First-principles data

PbGe2 [Imm2, orthorhombic] was studied in DFT-PBEsol, where its elastic Debye temperature equals 202.7 K.
Within rVV10, MoW3Se2Te6 [P3m1, trigonal] (under uniaxial strain of +1.2% in the [1-100] direction) is found to have a volume of 25.4 Å³ per atom.